formula	case	method	remark	mean initial-state O 1s binding-energy shift (relative to the same atoms without the defect) [eV]
InGaZnO$_{4}$ with an amorphous structure	9 non-hydroxyl O atoms (those within 4 Å of the defect) at interstitial H (charge -1; as a hydroxyl; nearest metals Zn at 2.4 Å, Zn at 2.5 Å, Zn at 2.6 Å, In at 2.6 Å and Ga at 2.8 Å)	r2SCAN	not checked against measurements; a learned potential made the glass; it may ionize in a larger cell; metals trap two of the electrons, and in HSE06 such forms are almost never as stable as charge +1; without the cell's charged background, about 0.2 eV higher per unit of positive charge	-0.06